Computed values

When the (001) surface of monoclinic CuAl4 in C2/m, No. 12 (5.9 Å thick layer) is calculated with GGA-PBE, the work function is 4.39 eV.
When the (10-10) surface of rhombohedral TiTaC2 in R-3m, No. 166 (4.5 Å thick layer) is calculated with GGA-PBEsol, the work function is 4.36 eV.